ZnSiSe3 (R-3) | SevenNet-l3i5 (machine-learned potential) | bulk elastic modulus 22 GPa
K2NaBi (P63/mmc), -3% biaxial strain in the (0001) plane, other dimensions held | r2SCAN-L | calculated E_gap 0.29 eV